First-principles data

We ran r²SCAN on AmO6OsSr2 (P2_1/c) and found that its plasma frequency is 0.14 eV, its rms Fermi velocity is 0.97 ×10⁵ m/s, its lowest plasma frequency is 0.11 eV, its highest plasma frequency is 0.16 eV and its spin polarisation of current is 100 %. When BrI5In5 (C2/m) is calculated with r2SCAN+rVV10, the mean Bader charge (In) is 0.69 e, the mean Bader charge (I) is -0.55 e and the mean Bader charge (Br) is -0.69 e. We ran r²SCAN on BaGeIn3 (I4mm) and found that its absorption of a small sphere in water (400 to 700 nm) is 13 μm²/μm³ and its absorption of a small sphere in water (700 to 1350 nm) is 3.9 μm²/μm³. We ran r2SCAN+rVV10 on rock-salt EuSe (Fm-3m) and found that its magnetisation is 1.45 T and its spin polarisation at Fermi level is 93 %. Experimentally, EuSe (Fm-3m) has a saturation magnetisation of 1.32 T. We ran r²SCAN on Co2Si2Yb (I4/mmm) (remark: metallic, and in good metals electrons carry most of the heat) and found that its bulk over shear modulus is 1.37, its longitudinal sound speed is 5.87 km/s, its transverse sound speed is 3.57 km/s, its mean sound speed is 3.94 km/s, its Debye temperature is 484 K and its minimum lattice thermal conductivity is 1.2 W/(m K). We ran r²SCAN on Sc3Mg2Ag4 (P-3m1) and found that its resistivity times mean free path along worst axis is 15.9 ×10⁻¹⁶ Ω m². When GeNiTe (Pmn2_1) is calculated with r²SCAN, the permittivity at 633 nm (ε1) is 5.1 and the permittivity at 633 nm (ε2) is 34. When Sc5Te2 (Cmcm) is calculated with r²SCAN, the states at the Fermi level is 0.77 per eV per atom. When BaGeIrMg2 (P4/mmm) is calculated with r²SCAN, the field gradient Vzz (Ba) is -2.66 ×10²¹ V/m², the field gradient's asymmetry (Ba) is 0.00, the quadrupole coupling size (Ba) is 15.2 MHz, the highest NQR line (Ba) is 7.58 MHz, the field gradient Vzz (Mg) is -4.90 ×10²¹ V/m² and the field gradient's asymmetry (Mg) is 0.42. We ran r²SCAN on Fe6Ge6Hf (Immm) and found that its nearest neighbours (Fe–Ge) is 2.48 Å, its nearest neighbours (Ge–Ge) is 2.57 Å and its nearest neighbours (Hf–Ge) is 2.76 Å. We ran r2SCAN+rVV10 on C10H6Cu2N4 (C2/c) and found that its mean Bader charge (Cu) is 0.73 e, its mean Bader charge (C) is 0.26 e, its mean Bader charge (N) is -1.16 e and its mean Bader charge (H) is 0.10 e. When Au2CuFeO6 (C2/c) is calculated with r2SCAN+U, the formation energy is -0.58 eV per atom. We ran r²SCAN on CLa5Pb3 (P6_3/mcm) and found that its field gradient Vzz (Pb) is 37.6 ×10²¹ V/m², its field gradient's asymmetry (Pb) is 0.45, its field gradient Vzz (C) is -0.81 ×10²¹ V/m² and its field gradient's asymmetry (C) is 0.00. When KLiMgO2 (C2/m) is calculated with r2SCAN + spin-orbit coupling, the r2SCAN gap with the coupling is 4.22 eV. We ran r²SCAN on PdRhRu (P4/nmm) and found that its reflectance (450 nm) is 74 %, its reflectance (550 nm) is 78 %, its reflectance (633 nm) is 81 % and its reflectance (650 nm) is 81 %. When Ag3RbSe2 (C2/m) is calculated with r²SCAN, the mean Bader basin volume (Rb) is 28.9 Å³, the mean Bader basin volume (Ag) is 19.9 Å³ and the mean Bader basin volume (Se) is 31.2 Å³. When Al5MgSc6 (Cmmm) is calculated with r²SCAN, the shear modulus is 48.1 GPa, the Young's modulus is 119 GPa, the Poisson ratio is 0.24, the density is 3.01 g/cm³, the hydrostatic bulk modulus is 76.9 GPa and the universal anisotropy index is 4.3. We ran r2SCAN+U on Cl6CrLiNa2 (R3) and found that its mean Bader basin volume (Na) is 9.5 Å³, its mean Bader basin volume (Li) is 3.9 Å³, its mean Bader basin volume (Cr) is 9.2 Å³ and its mean Bader basin volume (Cl) is 30.8 Å³. We ran r2SCAN+rVV10 on Ba4In2O7 (Cmcm) and found that its volume is 18.7 Å³ per atom. When Cr3NTa3 (Fd-3m) is calculated with r²SCAN, the quadrupole coupling size (N) is 0.252 MHz and the highest NQR line (N) is 0.189 MHz. When CoPt3Sc2Si4 (P-4m2) is calculated with r²SCAN, the mean Bader basin volume (Sc) is 11.1 Å³, the mean Bader basin volume (Co) is 13.0 Å³, the mean Bader basin volume (Pt) is 24.9 Å³ and the mean Bader basin volume (Si) is 11.5 Å³. When In3PdSc4 (P4/mmm) is calculated with r²SCAN, the log moment slope with log volume is -0.10 and the hydrostatic bulk modulus is 79.1 GPa. We ran r²SCAN on CrFe2Ir (I4/mmm) and found that its field gradient Vzz (Cr) is 1.78 ×10²¹ V/m², its field gradient's asymmetry (Cr) is 0.00, its quadrupole coupling size (Cr) is 6.44 MHz, its highest NQR line (Cr) is 3.22 MHz, its field gradient Vzz (Fe) is 1.88 ×10²¹ V/m² and its field gradient's asymmetry (Fe) is 0.00. We ran r2SCAN+rVV10 on ZrGeSe3S (Cmc21) and found that its electrons per atom (filled shells, S 3p) is 4.3 and its band centre from the valence band top (filled shells, S 3p) is -3.95 eV. We ran r2SCAN+rVV10 on C9H10F6O5 (P2_1) and found that its mean Bader charge (C) is 0.90 e, its mean Bader charge (H) is 0.18 e, its mean Bader charge (O) is -1.17 e and its mean Bader charge (F) is -0.67 e. When Ba8Bi4O17 (P1) is calculated with r²SCAN, the electron density of states mass is 1.2 m_e, the effective density of conduction states at 300 K is 3.5e+19 per cm³, the distance to the next conduction band is 0.57 eV, the hole mass is 0.87 m_e, the hole density of states mass is 1.3 m_e and the effective density of valence states at 300 K is 3.8e+19 per cm³. We ran r2SCAN shifted to the HSE06 gap on CoGe2IrV2 (Pm) and found that its refractive index at 589 nm (along b) is 7.18, its refractive index at 589 nm (at 37° from c) is 7.21 and its refractive index at 589 nm (at 47° from a) is 7.28. When CP2S3Sc6 (C2/m) is calculated with r²SCAN, the width of hyperbolic range is 0.00 eV and the mean interband ε2 from 800 to 2500 nm is 3.1. When Ba6MgSr (I4/mmm) is calculated with r²SCAN, the magnetisation is 0.00 T. When K3Ba2OsO6 (C2/m) is calculated with r²SCAN, the magnetic moment is 0.00 μB per atom. When Tm5Ir4Si10 (P4/mbm) is calculated with r²SCAN, the plasma frequency is 2.91 eV, the rms Fermi velocity is 4.03 ×10⁵ m/s, the resistivity times mean free path is 25.0 ×10⁻¹⁶ Ω m², the lowest plasma frequency is 1.97 eV, the highest plasma frequency is 4.20 eV and the resistivity times mean free path along best axis is 12.8 ×10⁻¹⁶ Ω m². We ran r²SCAN on O12Sb4Zr (I4/mmm) and found that its shear modulus is 107 GPa, its Young's modulus is 263 GPa, its Poisson ratio is 0.23, its density is 5.86 g/cm³, its hydrostatic bulk modulus is 163 GPa and its universal anisotropy index is 0.43.